Q: What does r2SCAN give for S in an interstitial position in C4Hf3Mo (space group R-3m)?
A: The Δμ_tot of the cell upon incorporation of a single S atom is 0.00 μ_B.